First-principles data

Crystal	Case	Theory	Remark	Result
amorphous mixed oxide of indium, gallium and zinc in the atomic proportions 4:1:1	O atom (bonded to 2 In and 1 Ga; to 3 In and 1 Ga without the defect; 1.72 Å from the defect) at interstitial H (charge +1; as a hydroxyl; nearest metals In at 2.4 Å, In at 2.8 Å, In at 2.8 Å, In at 2.9 Å and Ga at 3.0 Å)	LAK on r²SCAN geometries	such values missed their lab check; a learned potential made the glass	quadrupole coupling C_Q of ¹⁷O -3.05 MHz
melt-quenched amorphous InGaZnO4 (quench rate 270 K/ps)	O atom (bonded to 2 In and 1 Zn; 3.30 Å from the defect) at an O vacancy (charge +2; the missing O was bonded to 1 In and 2 Zn; nearest metals Zn at 1.9 Å, Zn at 2.3 Å, In at 2.4 Å, Zn at 3.3 Å and In at 3.3 Å)	HSE06 on r²SCAN geometries	such values missed their lab check; a learned potential made the glass	quadrupole coupling C_Q of ¹⁷O 5.69 MHz
non-crystalline In-Ga oxide of metal composition In:Ga = 1:2	O atom (bonded to 2 In and 2 Ga; 2.51 Å from the defect) at an O vacancy holding one H (charge -1; as H on metal; the missing O was bonded to 1 In and 3 Ga; nearest metals In at 2.0 Å, Ga at 2.1 Å, Ga at 2.2 Å, Ga at 2.4 Å and Ga at 3.2 Å)	DFT (r2SCAN)	such values missed their lab check; a learned potential made the glass; metals trap two of the electrons, and in HSE06 such forms are almost never as stable as charge +1	quadrupole coupling C_Q of ¹⁷O 2.44 MHz; field-gradient asymmetry η 0.53
amorphous mixed oxide of indium, gallium and zinc in the atomic proportions 3:2:1	O atom (bonded to 2 In and 1 Ga at 1.83 to 2.12 Å), defect-free, quenched sample 2	HSE06 on r²SCAN geometries	such values missed their lab check; a learned potential made the glass	quadrupole coupling C_Q of ¹⁷O 6.01 MHz
amorphous In-Ga-Zn oxide (In:Ga:Zn = 4:2:3)	O atom (bonded to 3 In and 1 Zn; 3.67 Å from the defect) at an O vacancy (charge +2; the missing O was bonded to 1 In, 1 Ga and 1 Zn; nearest metals Zn at 2.0 Å, Ga at 2.5 Å, In at 2.5 Å, Zn at 3.2 Å and Ga at 3.6 Å)	DFT (r2SCAN)	such values missed their lab check; a learned potential made the glass	quadrupole coupling C_Q of ¹⁷O 1.24 MHz; field-gradient asymmetry η 0.82
amorphous mixed oxide of indium, gallium and zinc in the atomic proportions 1:1:2	O atom (bonded to 3 In and 1 Zn; 2.73 Å from the defect) at an O vacancy holding one H (charge -1; as H on metal; the missing O was bonded to 3 In and 1 Zn; nearest metals Zn at 1.9 Å, In at 2.2 Å, In at 2.6 Å, In at 3.1 Å and Zn at 3.7 Å)	HSE06 on r²SCAN geometries	such values missed their lab check; a learned potential made the glass; metals trap two of the electrons, and in HSE06 such forms are almost never as stable as charge +1; includes a lasting rearrangement of the glass	quadrupole coupling C_Q of ¹⁷O 4.69 MHz
amorphous In-Zn oxide (In:Zn = 1:5)	O atom (bonded to 4 Zn; 3.12 Å from the defect) at an O vacancy holding one H (charge +1; as H on metal; the missing O was bonded to 4 Zn; nearest metals Zn at 1.9 Å, Zn at 2.0 Å, Zn at 2.0 Å, Zn at 2.8 Å and Zn at 3.1 Å)	DFT (r2SCAN)	such values missed their lab check; a learned potential made the glass	quadrupole coupling C_Q of ¹⁷O 3.39 MHz; field-gradient asymmetry η 0.40
amorphous Ga-Zn oxide (Ga:Zn = 1:2)	O atom (bonded to 1 Ga and 3 Zn; to 1 Ga and 2 Zn without the defect; 3.13 Å from the defect) at an O vacancy (charge 0; the missing O was bonded to 2 Ga and 2 Zn; nearest metals Ga at 1.6 Å, Ga at 1.7 Å, Zn at 2.6 Å, Zn at 2.8 Å and Zn at 3.3 Å)	DFT (r2SCAN)	such values missed their lab check; a learned potential made the glass; includes a lasting rearrangement of the glass	quadrupole coupling C_Q of ¹⁷O -1.80 MHz; field-gradient asymmetry η 0.47
non-crystalline In-Ga oxide of metal composition In:Ga = 1:1	O atom (bonded to 2 In and 1 Ga; 2.80 Å from the defect) at an O vacancy holding one H (charge -1; as H on metal; the missing O was bonded to 1 In and 2 Ga; nearest metals Ga at 1.9 Å, Ga at 2.1 Å, In at 2.2 Å, In at 3.5 Å and Ga at 3.7 Å)	DFT (r2SCAN)	such values missed their lab check; a learned potential made the glass; metals trap two of the electrons, and in HSE06 such forms are almost never as stable as charge +1	quadrupole coupling C_Q of ¹⁷O 5.35 MHz; field-gradient asymmetry η 0.43
amorphous In-Ga-Zn oxide (In:Ga:Zn = 3:1:1)	O atom (bonded to 3 In and 1 Zn; 3.88 Å from the defect) at interstitial H (charge -1; as H on metal; nearest metals Ga at 1.6 Å, Ga at 2.1 Å, Ga at 3.1 Å, In at 3.2 Å and In at 3.2 Å)	LAK on r²SCAN geometries	such values missed their lab check; a learned potential made the glass; usually not the lowest form at this charge	quadrupole coupling C_Q of ¹⁷O 3.72 MHz
amorphous mixed oxide of indium, gallium and zinc in the atomic proportions 3:1:2	O atom (bonded to 1 In and 3 Zn at 1.93 to 2.13 Å), defect-free, quenched sample 7	r²SCAN with semicore states	such values missed their lab check; a learned potential made the glass	quadrupole coupling C_Q of ¹⁷O 1.96 MHz
non-crystalline Ga-Zn oxide of metal composition Ga:Zn = 1:5	O atom (bonded to 1 Ga and 2 Zn; 2.99 Å from the defect) at an O vacancy holding two H (charge 0; as two H on metals; the missing O was bonded to 4 Zn; nearest metals Zn at 1.7 Å, Zn at 1.8 Å, Zn at 2.8 Å, Zn at 2.9 Å and Zn at 3.7 Å)	LAK on r²SCAN geometries	such values missed their lab check; a learned potential made the glass	quadrupole coupling C_Q of ¹⁷O 4.55 MHz
a-Ga2O3	O atom (bonded to 3 Ga; 3.39 Å from the defect) at interstitial H (charge -1; as a hydroxyl; nearest metals Ga at 2.5 Å, Ga at 2.5 Å, Ga at 2.8 Å, Ga at 3.0 Å and Ga at 3.0 Å)	DFT (r2SCAN)	such values missed their lab check; a learned potential made the glass; metals trap two of the electrons, and in HSE06 such forms are almost never as stable as charge +1; includes a lasting rearrangement of the glass	quadrupole coupling C_Q of ¹⁷O 4.08 MHz; field-gradient asymmetry η 0.56
amorphous In-Ga-Zn oxide (In:Ga:Zn = 2:1:1)	O atom (bonded to 3 In and 1 Ga; to 2 In and 1 Ga without the defect; 2.70 Å from the defect) at an O vacancy (charge 0; the missing O was bonded to 3 In and 1 Ga; nearest metals In at 1.5 Å, In at 1.9 Å, Ga at 2.4 Å, In at 2.8 Å and Zn at 3.2 Å)	LAK on r²SCAN geometries	such values missed their lab check; a learned potential made the glass; includes a lasting rearrangement of the glass	quadrupole coupling C_Q of ¹⁷O 2.36 MHz
a-In2O3	O atom (bonded to 4 In at 2.14 to 2.28 Å) (the lower in coupling of 2 such), defect-free, quenched sample 3	DFT (r2SCAN)	such values missed their lab check; a learned potential made the glass	quadrupole coupling C_Q of ¹⁷O -3.05 MHz; field-gradient asymmetry η 0.55
amorphous mixed oxide of indium, gallium and zinc in the atomic proportions 1:3:6	O atom (bonded to 1 In, 1 Ga and 2 Zn; 2.59 Å from the defect) at interstitial H (charge +1; as a hydroxyl; nearest metals Zn at 2.5 Å, Zn at 2.5 Å, Zn at 2.5 Å, In at 2.6 Å and Zn at 3.1 Å)	HSE06 on r²SCAN geometries	such values missed their lab check; a learned potential made the glass	quadrupole coupling C_Q of ¹⁷O -3.49 MHz
amorphous mixed oxide of indium, gallium and zinc in the atomic proportions 1:2:1	O atom (bonded to 2 In and 1 Ga at 1.81 to 2.12 Å), defect-free, quenched sample 1	r²SCAN with semicore states	such values missed their lab check; a learned potential made the glass	quadrupole coupling C_Q of ¹⁷O 4.25 MHz
amorphous In-Ga-Zn oxide (In:Ga:Zn = 10:1:1)	O atom (bonded to 4 In; 3.29 Å from the defect) at an O vacancy (charge +2; the missing O was bonded to 4 In; nearest metals In at 2.3 Å, In at 2.4 Å, In at 2.4 Å, In at 2.8 Å and In at 3.4 Å)	HSE06 on r²SCAN geometries	such values missed their lab check; a learned potential made the glass	quadrupole coupling C_Q of ¹⁷O 1.47 MHz
non-crystalline In-Zn oxide of metal composition In:Zn = 1:3	O atom (of a hydroxyl; neighbours Zn at 1.97 Å (which has 4 O), Zn at 2.17 Å (5 O), Zn at 2.37 Å (5 O); H at 0.985 Å; 0.98 Å from the defect) at interstitial H (charge -1; as a hydroxyl; nearest metals Zn at 2.3 Å, Zn at 2.4 Å, Zn at 2.5 Å, Zn at 2.7 Å and Zn at 2.9 Å)	DFT (r2SCAN)	such values missed their lab check; a learned potential made the glass; it may ionize in a larger cell; metals trap two of the electrons, and in HSE06 such forms are almost never as stable as charge +1; includes a lasting rearrangement of the glass; the sign means little, as η is near 1	quadrupole coupling C_Q of ¹⁷O 5.18 MHz; field-gradient asymmetry η 1
amorphous In-Ga-Zn oxide (In:Ga:Zn = 2:1:2)	O atom (bonded to 2 In and 2 Zn; 2.45 Å from the defect) at an O vacancy holding one H (charge -1; as H on metal; the missing O was bonded to 3 In and 1 Ga; nearest metals Ga at 1.6 Å, In at 2.2 Å, In at 2.4 Å, In at 2.5 Å and Ga at 3.4 Å)	LAK on r²SCAN geometries	such values missed their lab check; a learned potential made the glass; the structure isn't a minimum in HSE06; it may ionize in a larger cell; metals trap two of the electrons, and in HSE06 such forms are almost never as stable as charge +1	quadrupole coupling C_Q of ¹⁷O 2.08 MHz
amorphous In-Ga-Zn oxide (In:Ga:Zn = 1:3:2)	O atom (bonded to 1 In, 1 Ga and 2 Zn; 3.69 Å from the defect) at an O vacancy holding one H (charge -1; as H on metal; the missing O was bonded to 1 In, 1 Ga and 2 Zn; nearest metals Ga at 1.5 Å, Zn at 1.9 Å, Zn at 2.6 Å, In at 2.7 Å and Ga at 3.6 Å)	LAK on r²SCAN geometries	such values missed their lab check; a learned potential made the glass; it may ionize in a larger cell; metals trap two of the electrons, and in HSE06 such forms are almost never as stable as charge +1; the sign means little, as η is near 1	quadrupole coupling C_Q of ¹⁷O 2.95 MHz
non-crystalline Ga-Zn oxide of metal composition Ga:Zn = 2:1	O atom (bonded to 2 Ga and 1 Zn at 1.84 to 2.02 Å), defect-free, quenched sample 1	HSE06 on r²SCAN geometries	such values missed their lab check; a learned potential made the glass	quadrupole coupling C_Q of ¹⁷O 5.19 MHz
amorphous mixed oxide of indium, gallium and zinc in the atomic proportions 5:1:3	O atom (bonded to 3 In and 1 Ga; 3.71 Å from the defect) at interstitial H (charge -1; as a hydroxyl; nearest metals Ga at 2.4 Å, Ga at 2.6 Å, Zn at 2.6 Å, In at 2.7 Å and In at 2.8 Å)	HSE06 on r²SCAN geometries	such values missed their lab check; a learned potential made the glass; it may ionize in a larger cell; metals trap two of the electrons, and in HSE06 such forms are almost never as stable as charge +1; includes a lasting rearrangement of the glass	quadrupole coupling C_Q of ¹⁷O 2.42 MHz
amorphous mixed oxide of indium, gallium and zinc in the atomic proportions 2:1:3	O atom (bonded to 3 In and 1 Zn; 3.89 Å from the defect) at an O vacancy holding two H (charge 0; as two H on metals; the missing O was bonded to 1 In and 2 Zn; nearest metals Zn at 2.2 Å, In at 2.2 Å, Zn at 2.4 Å, In at 2.9 Å and Zn at 3.2 Å)	DFT (r2SCAN)	such values missed their lab check; a learned potential made the glass; the sign means little, as η is near 1	quadrupole coupling C_Q of ¹⁷O 2.50 MHz; field-gradient asymmetry η 0.96